BEEF-vdW on rev-vdW-DF2 geometries gives an ordered monolayer of the carboxylic acid C3H6O2 (R-COOH → RCOO* + ½ H2, R = ethyl) on adsorbate-free RuAl(110) (molecular coverage 3.19 nm⁻², 2 per periodic cell) (remark: this kind of calculation missed its lab check; r2SCAN+rVV10's magnetism here may be an artefact; such changes were mostly too negative) a change in work function on coating of -0.91 eV.